DFT results

At the r2SCAN level, Li2ZrBi2 (P-3m1) shows an E_form of -0.5 eV atom⁻¹.